Task: estimate the PBE result for PbYBa (Pnma).
Answer: V/N 37.5 Å3/atom